DFT results

hybrid DFT (HSE06) predicts that a Fe substitutional on Ga (FeGa) in GaN (total magnetic moment 5 μB for q = 0 and 4 μB for q = -1) (remark: this level is far from its measurements; such energies were too low in their lab check) has a vertical optical transition energy for electron ionization at q = -1 of 1.04 eV and a vertical optical emission energy, defect to valence band, charge -1 before capture of 2.17 eV. transition-state theory on optB88-vdW//r2SCAN+rVV10 predicts that tetrakis(dimethylamido)hafnium adsorbed on a full inhibitor layer of butyl(dimethylamino)dimethylsilane (bound by SiMe2(nBu)(NMe2) + H* → SiC6H15* + C2H7N; 2.1 per nm²) on amorphous SiO2 with 4.1 OH per nm² (1.45 nm² cell) (remark: not checked against measurements; one patch of a glass that a learned potential made; the slab has a lower form; with estimated vibrations) has an activation energy of non-dissociative desorption at 250 °C (Arrhenius) of 1.06 eV, a log10 of the molecular desorption rate constant in s⁻¹ at 150 °C of 6.5, a log10 of the molecular desorption rate constant in s⁻¹ at 250 °C of 8.9 and a log10 of the molecular desorption rate constant in s⁻¹ at 350 °C of 10.5. ωB97X-D3(BJ) gives gaseous RuO2Br2⁻ (doublet, anion of: dibromodioxoruthenium) a Hirshfeld Nα − Nβ for each Br atom of -0.02. DFT-PBEsol predicts that oxygen-deficient, strontium-doped ZrO2 in the polar Pca21 structure (compensating vacancies on 3.12% of O sites, dopants on 6.25% of cation sites and filling adjacent cation layers one by one along the c axis) (zero stress, Zr30Sr2O62 supercell, single domain, axis 1 ∥ long axis, axis 3 ∥ P (fluorite reference)) (remark: not checked against measurements) has an elastic constant C44 of 69 GPa, an elastic constant C55 of 63 GPa and an elastic constant C66 of 92 GPa. r2SCAN on r2SCAN+rVV10 geometries predicts that a surface Mo atom (bonded to 2 O and 10 Mo, and to O of the adsorbate; 1.1 Å below the adsorbate-free surface's top heavy atom) beside reacted HCOOH (split into CHO2 (on Mo) and H (on O)) on Mo(110) slab with a p(2×1) array of O adatoms in threefold-coordinated hollows (½ monolayer) (surface coverage 0.89 nm⁻²) (remark: other products may be lower) has a net Bader charge of the molybdenum atom in the ground state of 0.72 e and a final-state Bader charge of Mo, including the core-hole charge of 0.26 e. PBEsol + Landauer transport gives Cu guest atoms at the symmetric (11-23)[1-100] tilt boundary of hcp Ru (taking the place of ruthenium atoms, 1.21 solute atoms per square nanometre) (remark: the same calculation in r2SCAN missed its lab check on pure metals' clean boundaries; may not be converged) a RA_doped − RA_clean of 0 fΩ m², a specific resistance of 0.647 fΩ m², an average electron reflection coefficient of 52.8 % and a conductance per area from the Landauer formula of 0.8161 ×10¹⁵ S/m². r2SCAN+rVV10 gives WCl6 adsorbed on silicon (100)-(2×1) terminated with one H per dimer atom (0.85 intact molecules per nm²) (remark: the gap nearly closes, so it's sensitive to the cell and method) an E_def,surf of 0.02 eV, a ΔE_def of the adsorbate of 0.01 eV, an interaction energy between the deformed adsorbate and the deformed surface of -0.57 eV and a ΔEc,nl on adsorption (nonlocal dispersion term) of -0.41 eV. r2SCAN+rVV10 predicts that Zr-substituted polar orthorhombic HfO2 (25% of cation sites) with plane-by-plane dopant filling of adjacent cation planes normal to the Pca2_1 c axis (Pbcm-mediated uniform switching, O displaced through the metal planes, Hf24Zr8O64 supercell, no external stress) (remark: this method missed its lab check; real films switch at far lower fields) has an intrinsic switching field from the maximum slope of the energy path, forward of 16.5 MV/cm and a backward-switching intrinsic Ec, from the steepest gradient of the energy–polarization path of 16.5 MV/cm. DFT (r2SCAN) predicts that an O atom (bonded to 2 In and 1 Zn; 3.00 Å from the defect) at interstitial H (charge -1; as H on metal; nearest metals In at 1.7 Å, Zn at 3.0 Å, Ga at 3.2 Å, Zn at 3.4 Å and Zn at 3.5 Å) in amorphous InGaZnO4 (cooled at 270 K/ps) (remark: not checked against measurements; a learned potential made the glass; usually not the lowest form at this charge; without the cell's charged background, about 0.2 eV higher per unit of positive charge; with the core hole its sign may differ) has an initial-state oxygen 1s core-electron binding energy minus its mean value in the film without defects of 0.10 eV and an initial-state contribution to the O 1s binding energy shift, referenced to the same atom with no defect present of -0.16 eV. ωB97M-V//ωB97X-D3(BJ) predicts that gaseous NbMe (name: methylniobium) (remark: a ground state's spin is unsure) has a Nb 5s contribution to the orbital occupied by the extra electron at the optimized anion geometry of 83 %, a Nb 4d contribution to the orbital occupied by the extra electron at the optimized anion geometry of 6 %, a share of the attached electron's orbital in the relaxed anion not accounted for by the isolated atoms' occupied shells of 9 % and an excess-electron orbital RMS radius (optimised anion) of 2.9 angstrom. DFT (r2SCAN) gives V_Al on Al-terminated P21/m AuAl(001) (ideal bulk cut, most stable termination, unit cell with β = 92°) (remark: not checked against measurements; its lowest form is 2 × Al vacancy plus Al on Au's site plus Au on Al's site plus Al adatom; a lower form of the defect may exist; may depend on the cell's size; this ideal face wouldn't be stable in equilibrium) a Vineyard pre-exponential factor of the jump rate along [010] of 47 THz and a magnitude of the imaginary frequency at the saddle point, along [010] of 1.5 THz. rev-vdW-DF2 gives dissociation of adsorbed CH3I into CH3* and I* on Si-terminated t-MoSi2(112) (tetragonal) (remark: this method missed its lab check) a forward barrier Ea,fwd, referenced to the adsorbed reactant of 0.46 eV and a TS energy vs. gas-phase reactant of -0.07 eV. r2SCAN+rVV10 predicts that the reaction AsH3(g) + H* → AsH2* + H2(g) (exchange with a surface group; the two bonds swap partners) at a surface Ge atom on H-covered Ge(110) (1.36 nm² cell) has a transition-state interatomic distance of the As–Ge bond made in the reaction of 3.00 angstrom, a d(H–H) at the TS (bond formed) of 0.90 angstrom, a transition-state interatomic distance of the As–H bond broken in the reaction of 1.87 angstrom, a transition-state interatomic distance of the Ge–H bond broken in the reaction of 1.92 angstrom and a lower bound on the imaginary vibrational wavenumber of the transition state of 765 cm^-1. DFT-PBEsol gives P randomly substituted for Ti in Ti (#194) (6.2 for every 100 atomic sites of the perfect crystal) (remark: many defects may have changed form on relaxing; a cell changed shape, which a film might not allow) a density of states at the Fermi level of 1.1 states/(eV atom). rev-vdW-DF2 gives tBuNH2 adsorbed on bare Co(0001) (1.19 intact molecules per nm²) a shortest bond from adsorbate N to surface Co of 2.11 angstrom. DFT-PBEsol gives tetragonal-phase HfO2 with space group P42/nmc (on a (001) polar-phase template at -3% epitaxial strain, each phase in its own minimum-energy orientation) (remark: not checked against measurements) a pseudocubic lattice parameter, shortest axis of 4.867 angstrom, a middle pseudocubic lattice parameter of 5.071 angstrom and a longest pseudocubic lattice constant of 5.215 angstrom. r2SCAN+rVV10 predicts that a rearranged form of bare β-Si3N4(0001), after replacing 0.7 N per nm² by 3 Cl each (1.50 nm² cell) (remark: a rebuilt layer, which a real surface needn't reach) has a VBM of the upper half of the slab vs. vacuum of -6.54 eV and a LUMO energy of the top half of the slab with respect to the vacuum level of -3.39 eV. ωB97M-V/SMD//B3LYP-D4 gives cleavage of the Si–O bond by the oxygen atom of NH2OH in a SiF3-OSi(OH)3 cluster representing SiO2 in water (3 extra explicit H2O, [etchant] = 1 M, associative pathway) (remark: this method missed its lab check; a lower path may exist) a gas-phase electronic term ΔE‡_gas of the Gibbs energy of activation at 25 °C of 77.3 kJ mol⁻¹, an implicit solvation contribution to the free energy barrier at 25 °C of -31.1 kJ mol⁻¹, a ZPE contribution to ΔG‡ at 25 °C of -8.2 kJ mol⁻¹, a thermal enthalpy contribution to the Gibbs free energy of activation at 25 °C of -3.3 kJ mol⁻¹ and an entropy correction (-TΔS) to the Gibbs activation energy at 25 °C of 7.8 kJ mol⁻¹. DFT (r2SCAN) predicts that Al2O3 (#167) (corundum prototype, stretched to equal strain along both in-plane axes of (0001), perpendicular strain optimized) has an initial biaxial modulus of 612 GPa. r2SCAN+rVV10//rev-vdW-DF2 predicts that CoAl(110), Al/Co-terminated: CCCC* → 2 C2* (remark: not checked against measurements; the program warned about an electronic state; the slab's lower magnetic state isn't used) has a reaction energy relative to isolated adsorbed species, without coadsorbate interactions of 0.56 eV. HSE06 on r2SCAN+rVV10 geometries gives polar orthorhombic (Pca21) ZrO2 with Be on 3.12% of the cation sites and compensating vacancies on 1.56% of the O sites (zero external stress, random alloy modelled by one Zr31BeO63 SQS) (remark: not checked against measurements) a calculated band gap (counting any defect levels) of 5.14 eV. HSE06 on r2SCAN geometries gives an In atom (bonded to 6 O; 3.12 Å from the defect) at interstitial H (charge +1; as a hydroxyl; nearest metals Ga at 2.3 Å, Zn at 2.5 Å, In at 2.7 Å, Ga at 2.7 Å and Zn at 2.8 Å) in amorphous In-Ga-Zn oxide (In:Ga:Zn = 2:1:1) (remark: such values missed their lab check, which had only other elements; a learned potential made the glass) a ¹¹⁵In NQCC (C_Q) of -189 MHz. DFT (LDA) predicts that the Ruddlesden-Popper phase Ca4Hf3O10 (sp. gr. P21/c, zero external stress, indexed on the ideal Ruddlesden-Popper cell, b ≥ a) (remark: this method missed its lab check; the Ruddlesden-Popper cell can't hold tilts that may lower it) has a cell parameter a of 3.960 angstrom, a unit-cell dimension b of 3.960 angstrom, a unit-cell edge length c of 27.472 angstrom and a volume per formula unit of 215.26 Å³. r2SCAN-D4/SMD//B3LYP-D4 predicts that the aqueous cleavage of the Si-O bond of Si(NHSiH3)2(OH)-OSiH3 (a cluster model of silicon oxynitride) by water (3 further explicit waters, in pure water, associative path) (remark: this method missed its lab check) has a Gibbs energy of activation at 25 °C taken as the largest increase from the reactants or any preceding minimum of 73.6 kJ mol⁻¹ and a log10 of the Eyring rate constant per bond (s⁻¹) in pure water at 25 °C of -0.1. ωB97M-V//ωB97X-D3(BJ) gives the reactant complex of the gas-phase ligand exchange Zn(C2H5)2 + Al(CH3)3 → Zn(C2H5)(CH3) + Al(C2H5)(CH3)2 (singlet) (remark: not checked against measurements) a relative enthalpy ΔH at 298 K (isolated reactants taken as zero) of -39.7 kJ mol⁻¹. DFT (r2SCAN) gives the As-H pair (As_Ga–H_i) in GaAs (charge -1, atom: As with 3 Ga at 2.41 Å and 1 As at 2.96 Å, 3.0 Å from the defect) a net Bader charge on As in the ground state of -0.61 e and a change in As Bader charge relative to the perfect crystal of 0.06 e. ωB97M-V/SMD//B3LYP-D4 with 12 explicit outer waters predicts that Pd(NH3)3(H2O)²⁺ (aq) (sq. planar, 2S + 1 = 1) has a combined IAO charge of all outer-sphere H2O molecules of 0.33 e. rev-vdW-DF2 predicts that the reaction CH2NC* → CH2* + CN* on Si-terminated MnP-type RhSi(011) (axes b < a < c) has a breaking N-C bond distance at the TS of 2.42 angstrom, an abs(ν_imag) at the TS, rigid slab of 195 cm^-1, a net atomic Bader charges summed over the adsorbate in the transition state of -1.08 e and a ZPE difference between transition state and initial state of -0.12 eV. DFT (LDA) predicts that Pca2₁ Hf0.5Zr0.5O2 with an uncompensated oxygen-vacancy concentration of 3.12% of the O sublattice (no applied stress, random alloy modelled by one Hf16Zr16O62 SQS, single-domain, axis convention: 1 the longest axis, 3 parallel to P on the fluorite-referenced branch) (remark: not checked against measurements) has a d33 piezoelectric coefficient of -4.8 pm/V, a d31 piezoelectric coefficient of -0.3 pm/V, a d32 piezoelectric coefficient of -2.1 pm/V, a d15 piezoelectric coefficient of -1.6 pm/V, a d24 piezoelectric coefficient of 8.1 pm/V and a clamped-film piezoelectric coefficient d33,f along c of -5.74 pm/V. ωB97X-D3(BJ) predicts that gaseous H2O2 has a dipole moment of 1.85 D. r2SCAN-D4//ωB97X-D3(BJ) predicts that dissociative electron ionisation of an isolated Fe(CO)(NO) molecule into Fe(NO)⁺, neutral CO and 2 outgoing electrons (remark: not checked against measurements) has an Eth (thermochemical, 0 K) of 9.20 eV. rev-vdW-DF2 predicts that the band of the Si-H stretch of SiH bonded to two Ge and Si (one mode per cell) at the reacting site after the step GeH4(g) → GeH3* + H* (at the two atoms of one dimer (bare Si and bare Si)) on clean Si0.25Ge0.75(001)-2×1 (simulation cell of 2.5 nm²) (remark: the product may have lower forms) has a mean length of the bonds involved in the stretch of 1.508 angstrom.